Simulation summary

Within PBEsol, TiPt3Al8 (space group C222) is found to have a density of states N(E) averaged over approximately EF ± 0.4 eV of 0.479 states/eV per atom.

Within r2SCAN, Ta5NbC6 (space group C2/m) is found to have a density of states N(E) averaged over approximately EF ± 0.4 eV of 0.304 states/eV per atom.

Within PBE, Ti3PtSi4 (space group P21/m) is found to have a density of states N(E) averaged over approximately EF ± 0.4 eV of 0.520 states/eV per atom.

Within PBEsol, LiCuTi4S8 (space group F-43m) (-1% uniaxial strain parallel to [111]) (remark: doubtful) is found to have a density of states N(E) averaged over approximately EF ± 0.4 eV of 0.486 states/eV per atom.

Sn3C2Ge (space group P6_3mc) was studied in PBE, where its density of states N(E) averaged over approximately EF ± 0.4 eV equals 0.180 states/eV per atom.

Within PBE+D3(BJ), TaNbW2S8 (space group Pmm2) is found to have a density of states N(E) averaged over approximately EF ± 0.4 eV of 0.344 states/eV per atom.

Ti8CN3 (space group P2/m) (+3% uniaxial strain parallel to [010]) was studied in r2SCAN, where its density of states N(E) averaged over approximately EF ± 0.4 eV equals 0.520 states/eV per atom, its energy difference ΔE with respect to the unstrained lattice equals 12.83 meV per atom and its uniaxial stress (+ tensile, − compressive) equals 10.84 GPa.

Within optB88-vdW, δ-MoN (space group P63mc) is found to have a density of states N(E) averaged over approximately EF ± 0.4 eV of 0.387 states/eV per atom.

AgY2Zn8In (space group Pmmm) was studied in r2SCAN, where its density of states N(E) averaged over approximately EF ± 0.4 eV equals 0.419 states/eV per atom.

Within GFN1-xTB (tight binding), Ge7SiC8 (space group P3m1) (+0.8% (0001) biaxial strain) is found to have a density of states N(E) averaged over approximately EF ± 0.4 eV of 0.207 states/eV per atom, an energy difference ΔE with respect to the unstrained lattice of 1.329 meV per atom and a mean in-plane stress σ∥ (positive = tensile) of 2.008 GPa.

Within rev-vdW-DF2, TaVN2 (space group P-6) (remark: doubtful) is found to have a density of states N(E) averaged over approximately EF ± 0.4 eV of 0.247 states/eV per atom.

Within vdW-DF, Li5Sn7 (space group I4mm) is found to have a density of states N(E) averaged over approximately EF ± 0.4 eV of 0.454 states/eV per atom.

Ti3VO8 (space group P-4m2) (under 2.5 GPa pressure) was studied in PBEsol, where its density of states N(E) averaged over approximately EF ± 0.4 eV equals 0.243 states/eV per atom, its DOS spin polarization near EF equals 82.43 % and its maximum atom-resolved spin moment equals 0.919 μB.

Ti2TaWAl8 (space group Imm2) (+1.5% uniaxial strain along [100], other dimensions held) was studied in PBEsol, where its density of states N(E) averaged over approximately EF ± 0.4 eV equals 0.511 states/eV per atom, its energy difference ΔE with respect to the unstrained lattice equals 2.140 meV per atom and its uniaxial stress (+ tensile, − compressive) equals 2.959 GPa.

Within PBE, NbVN2 (space group Pmm2) (-1% uniaxial strain parallel to [100]) is found to have a density of states N(E) averaged over approximately EF ± 0.4 eV of 0.183 states/eV per atom.

Sn4Pb9Si3 (space group P3m1) was studied in LDA, where its density of states N(E) averaged over approximately EF ± 0.4 eV equals 0.286 states/eV per atom.

Within LAK, Pt2GeSi (space group Pm) (under 6 GPa pressure) is found to have a density of states N(E) averaged over approximately EF ± 0.4 eV of 0.222 states/eV per atom.

Heusler LiAg2Sn (space group Fm-3m) was studied in PBEsol (remark: doubtful), where its density of states N(E) averaged over approximately EF ± 0.4 eV equals 0.230 states/eV per atom.

Within r2SCAN, C14 ZrMn2 is found to have a density of states N(E) averaged over approximately EF ± 0.4 eV of 0.868 states/eV per atom, a DOS spin polarization near EF of 16.44 % and a maximum atom-resolved spin moment of 2.270 μB.

Co2Ge (space group Pnma) was studied in PBE, where its density of states N(E) averaged over approximately EF ± 0.4 eV equals 0.940 states/eV per atom, its DOS spin polarization near EF equals -29.84 % and its maximum atom-resolved spin moment equals 0.814 μB.

NbW2MoS8 (space group P3m1) (at 4 GPa) was studied in LDA (remark: doubtful), where its density of states N(E) averaged over approximately EF ± 0.4 eV equals 0.188 states/eV per atom.

Within LDA, NbTa2ReTe8 (space group P3m1) (remark: doubtful) is found to have a density of states N(E) averaged over approximately EF ± 0.4 eV of 0.729 states/eV per atom.

Cr2MoO9 (space group P4/mmm) (under 10 GPa pressure) was studied in r2SCAN (remark: doubtful), where its density of states N(E) averaged over approximately EF ± 0.4 eV equals 0.421 states/eV per atom.

Within PBEsol, RhCo (space group Fd-3m) is found to have a density of states N(E) averaged over approximately EF ± 0.4 eV of 1.333 states/eV per atom, a DOS spin polarization near EF of -29.47 % and a maximum atom-resolved spin moment of 1.835 μB.

Zr2Pt3Se10 (space group P-3m1) was studied in PBE, where its density of states N(E) averaged over approximately EF ± 0.4 eV equals 0.193 states/eV per atom.

Sn2W2Se5Te3 (space group P3m1) was studied in r2SCAN, where its density of states N(E) averaged over approximately EF ± 0.4 eV equals 0.271 states/eV per atom.

TiNb2N3 (space group C2/m) was studied in PBE, where its density of states N(E) averaged over approximately EF ± 0.4 eV equals 0.439 states/eV per atom, its arithmetic mean of the Voigt and Reuss shear moduli equals 154.9 GPa and its modulus of elasticity (Hill average) equals 395.7 GPa.

Mo8N5 (space group P-4m2) (in the Ti8N5 lattice) was studied in r2SCAN+rVV10, where its density of states N(E) averaged over approximately EF ± 0.4 eV equals 0.557 states/eV per atom.

Within PBEsol, AgCu2Al (space group P3m1) is found to have a density of states N(E) averaged over approximately EF ± 0.4 eV of 0.261 states/eV per atom.

Within revPBE, Ca3MnReSe7 (space group I4mm) is found to have a density of states N(E) averaged over approximately EF ± 0.4 eV of 0.472 states/eV per atom, a DOS spin polarization near EF of -1.29 % and a maximum atom-resolved spin moment of 3.824 μB.

Hf2WTiO8 (space group Pm) was studied in LDA+U, where its density of states N(E) averaged over approximately EF ± 0.4 eV equals 0.384 states/eV per atom and its maximum atom-resolved spin moment equals 0.000 μB.

Ge11C (space group P3m1) was studied in GFN1-xTB (tight binding), where its density of states N(E) averaged over approximately EF ± 0.4 eV equals 0.140 states/eV per atom.